Crystal & Space group & Case & Method & Result \\
\hline
Pt$_2$Si$_3$ & P6$_3$/mmc, hexagonal & - & r2SCAN & enthalpy of formation -0.54 eV per atom \\
Cr$_2$Ta$_2$S$_7$ & P3, trigonal & (10$\bar{1}$1)-oriented surface & r2SCAN & surface energy σ 0.61 J m⁻² \\
ZrP2 & P4/nmm & - & r2SCAN & K$_0$ 132 GPa \\
Hf$_4$AgHg$_2$N$_2$ & P2/m, monoclinic & - & r2SCAN & G 68 GPa; Young modulus 176 GPa \\
CsSn$_{15}$Te$_{15}$I & P1, triclinic & - & r2SCAN & theoretical density 5.93 g/cm3; formation energy ΔE$_{cp}$ relative to the most competing phases 51 meV atom⁻¹; E$_{coh}$ per atom 2.96 eV per atom \\
LiNiBi & Pnma, orthorhombic & - & r²SCAN+rVV10 & G 15 GPa; Young modulus 41 GPa \\
vanadyl arsenate & P$\bar{1}$, triclinic & - & r²SCAN+rVV10 & theoretical density 4.14 g/cm3; E$_{coh}$ per atom 5.08 eV per atom \\
βII-lithium orthovanadate & - & (120)-oriented surface & r²SCAN+U+rVV10 & surface energy σ 0.68 J m⁻² \\